According to HSE06 on r²SCAN geometries, an H atom (of a hydroxyl; nearest O at 0.983 and 1.87 Å; its O has Ga at 1.87 Å (which has 4 O), In at 2.17 Å (6 O)) at interstitial H (charge +1; as a hydroxyl; nearest metals Ga at 2.3 Å, In at 2.6 Å, In at 2.8 Å, Ga at 3.1 Å and In at 3.2 Å) in amorphous In-Ga-Zn oxide (In:Ga:Zn = 2:1:1) (remark: such values missed their lab check, which had only other elements; a learned potential made the glass; includes a lasting rearrangement of the glass) has a ²H quadrupole coupling C_Q (eQV_zz/h) of 0.243 MHz and a quadrupole asymmetry parameter η of 0.09.